First-principles data

Hf2ZrVO8 (Cmmm, #65) was studied in GGA-PBEsol, where its E_form equals -3.21 eV atom⁻¹.

Within SCAN, AlBN2 (P3m1, #156) (-0.8% biaxial strain in the (0001) plane) is found to have an atomic volume of 8.1 Å³/atom.

Ga5As2Sb3 (R3m, #160) was studied in GGA-PBE, where its calculated Eg equals 0.00 eV.

Within GGA-PBE, LaInSb (I4_1md, #109) (at 2 GPa) is found to have an average DOS within approximately ±0.2 eV of the Fermi level of 0.401 states/eV per atom.